HSE06-D3(BJ)//r²SCAN+rVV10 run on NH₂/OH/NH-terminated amorphous Si₂N₂O (1.7, 3.4 and 3.4 groups/nm², respectively), reaction N-H* + PH2(tBu) → N-PH(tBu)* + H2 (PH2(tBu) = (tert-butyl)phosphine), 1.18 nm² of surface per supercell (remark: not checked against measurements; its edge-sharing tetrahedra may be unusually reactive; one patch of a glass that a learned potential made; the gaseous product is hardly bound there; the slab has a lower form) finished: reaction energy before product desorption, relative to the separated reactants = -0.02 eV
LAK on r²SCAN geometries run on amorphous In-Ga-Zn oxide (In:Ga:Zn = 2:1:1), O atom (bonded to 1 In and 3 Ga; 2.77 Å from the defect) at an O vacancy holding one H (charge +1; as H on metal; the missing O was bonded to 2 Ga and 1 Zn; nearest metals Ga at 1.9 Å, Zn at 1.9 Å, Ga at 2.4 Å, Ga at 2.4 Å and Ga at 3.4 Å) (remark: such values missed their lab check; a learned potential made the glass) finished: nuclear quadrupole coupling constant C_Q of ¹⁷O = 1.98 MHz
r²SCAN+rVV10 run on Cu2O(100) with 5.6 bridging OH per nm² (a model of copper's native oxide), acetylacetone (enol) adsorbed, 1.43 nm² cell finished: supercell dipole moment change due to adsorption, positive when the positive end points to the vacuum = 0.41 e Å, ZPE correction to the adsorption energy = 0.04 eV, harmonic adsorption entropy at 250 °C and 1 bar = -184 J/(mol K)
optB88-vdW//rev-vdW-DF2 run on decomposition of Mo(N(CH₃)₂)3* to Mo(N(CH₃)₂)2* and N(CH₃)₂* on the silicon-terminated (110) surface of Mo₃Si (remark: this method puts whole depositions too far uphill) finished: reaction energy E_rxn, non-interacting separate adsorbates = -0.30 eV
LAK run on oxygen vacancy in an O-rich W(110)/a-HfO₂/W(110) stack (6.2 additional O per nm²), amorphous HfO₂ region, 3.6 Å away from the last atomic plane of the electrode at interface 2, bonded to 4×Hf, 8.8×10¹³ cm⁻² (remark: one site in one model; not checked against measurements) finished: formation energy with the electron reservoir at the electrode Fermi level and O₂ molecules as the atomic reservoir = 6.36 eV, energy change on transferring O from this site to an interstitial site within the gate metal (negative if favorable) = 6.84 eV, energy change on moving this site's O atom to the closer interface (negative if energetically favorable) = 2.09 eV
harmonic transition-state theory on optB88-vdW//rev-vdW-DF2 run on elementary step CHCHCCC* → CHCHC* + C2* on NiSi(111) with mixed Ni/Si termination (remark: the same calculation in rev-vdW-DF2 missed its lab check on barriers; the surface itself rearranges) finished: log10(k1/s⁻¹), forward step, T = 200 °C = -4.4, log10(k1/s⁻¹), forward step, T = 300 °C = -1.2, log10(k1/s⁻¹), forward step, T = 400 °C = 1.0, common logarithm of the rate constant of the back reaction in s⁻¹ per site, at 300 °C and unit coverages = -2.5
PBEsol (partly with r²SCAN force constants) + T-matrix and Boltzmann transport run on rhombohedral indium gallium zinc oxide (R3m, No. 160), Y_In, modeled as ordered, uncharged defects at 1E20/cm³ (remark: the same calculation in r2SCAN missed its lab check; the real, disordered material conducts heat much less well) finished: κL (⊥ c, 300 K) = 24.8 W/m-K, lattice contribution to the thermal conductivity in the c direction at 300 K = 18.3 W/m-K
HSE06 on r²SCAN geometries run on amorphous In-Ga-Zn-O (In:Ga:Zn = 1:1:4), O atom (bonded to 2 In, 1 Ga and 1 Zn at 1.89 to 2.37 Å), no defects, quench #3 (remark: such values missed their lab check; a learned potential made the glass) finished: nuclear quadrupole coupling constant C_Q of ¹⁷O = -1.69 MHz
HSE06//r²SCAN+rVV10 run on initially clean InP(110) after adsorption of 1.4 H atoms per nm², periodic surface cell, 1.47 nm² in area (remark: r2SCAN+rVV10 missed its lab check on level shifts) finished: vacuum-level shift ΔE_vac from the unmodified surface, with the slab-interior potential as reference = -0.26 eV
r²SCAN-D4//ωB97M-V run on gas-phase reaction PH2(CF3) → PH + CHF3 (remark: not checked against measurements; the program warned about an electronic state; the products need a change of spin) finished: Δ‡H at 298 K (one step) = 292.7 kJ/mol
PBEsol on HSE06 geometries run on cassiterite (tin dioxide), Al_Sn, charge 0, spin 1/2, about C2v symmetry, nucleus: Sn with 6 O at 2.07 to 2.10 Å, 3.67 Å from the atom with the most spin, mean of 2 alike finished: net spin within the atom's Voronoi cell = -0.002 electrons
r²SCAN-D4//ωB97X-D3(BJ) run on gaseous PHMe2, name: dimethylphosphine (remark: this method's mean absolute error is over its lab check's limit) finished: vertical IP = 8.79 eV
r²SCAN+rVV10 run on gadolinium- and germanium-doped Pca2_1 Hf₀.₅Zr₀.₅O₂ with the two dopants on 12.5% and 6.25% of the cation sites respectively and 3.12% of the O sites vacant for charge compensation, fully relaxed, single Hf₁₃Zr₁₃Gd₄Ge₂O₆₂ SQS finished: average Bader charge of Gd = 2.22 e, average Bader charge of Hf = 2.72 e, average Bader charge of Zr = 2.68 e, average Bader charge of Ge = 2.48 e, average Bader charge of O = -1.36 e
transition-state theory on r²SCAN+rVV10 run on hydrogenated amorphous SiCN with 39 atomic percent hydrogen (simulated as Si₃₆N₂₂C₂₈H₅₄), reaction Si-H + HBr → Si-Br + H2 of one molecule with one Si-H bond, at a 1.5 Å scissile bond chosen as representative, where the attacked silicon has 1 H, 1 N and 2 C ligands and the leaving hydrogen binds 1 Si (remark: not checked against measurements; the glass is a bond-switching model; no tunnelling or back reaction) finished: log10 prefactor (s⁻¹, incl. ZPE term, 900 °C) = 13.6
PBE0-D3(BJ)/SMD//B3LYP-D4 run on Si–Ge bond cleavage in SiF₃-GeH₃ (a cluster model of SiGe) by OH⁻ in aqueous solution, 3 extra explicit H2O, [etchant] = 1 M, associative pathway (remark: this method missed its lab check; no saddle was found, so a constrained structure stands in for it) finished: G(TS1) − G(separated reactants) for Si–O formation at 25 °C = 44.5 kJ/mol, ΔG‡ of TS4 measured from the separated reactants (Si–O bond-forming step, 25 °C) = -20.9 kJ/mol
r²SCAN-D4//PBE0-D3(BJ) run on gas-phase reaction GaH2(NEtMe) → GaH + HNEtMe (remark: not checked against measurements) finished: Δ‡H at 298 K (one step) = 227.9 kJ/mol